Calculations on aniline adsorbed on Co(0001), with a full layer of H in fcc hollows (0.84 nm² cell) with r2SCAN+rVV10 yield a minimum C(molecule)–Co(surface) distance of 3.57 Å and a total Bader charge of the adsorbed molecule of 0.07 e.